formula & symmetry & system & method & remark & result \\
\hline
Zr$_2$N & P-3m1, #164 & - & RPA@r2SCAN & doubtful: it includes the strain energy of another functional's geometry & E − E(P42/mnm) 33.13 meV/atom \\
NaLiCdTiO$_4$ & I-4, #82 & biaxially strained by -3% in the (001) plane & hybrid DFT (HSE06) & - & calculated energy gap 4.51 eV \\
CuAgCdGeTe4 & I-4 & - & r2SCAN+D3(BJ)-ATM+SOC & - & formation energy -0.19 eV per atom \\
ScMo$_5$ & Cmmm, #65 & - & OFR2 & - & calculated energy gap 0.00 eV \\
Ba2P2O7 & C2/m & on the lattice of Sr2P2O7 & hybrid DFT (HSE06) & - & calculated energy gap 6.55 eV \\
Hf$_2$TiMnAl$_3$ & P6mm, #183 & +2% axial strain in the [11-20] direction & PBEsol+DMFT & - & maximum long-time d-shell magnetic moment in the paramagnetic phase 2.130 μ_B; largest equal-time local magnetic moment of any d shell 2.818 μ_B \\
Fe$_3$Co$_2$Ni & P2/m, #10 & - & PBEsol+SOC & - & electronic DOS in a window of about ±0.4 eV centered on the Fermi energy 0.993 states/eV per atom; largest atomic spin magnetic moment 2.644 μ_B; maximum absolute site-resolved orbital moment m$_{orb}$ 0.065 μ_B \\
Mo3IrRhAl3 & P3m1 & - & r2SCAN+rVV10 & - & cell volume per atom 15.5 A^3/atom \\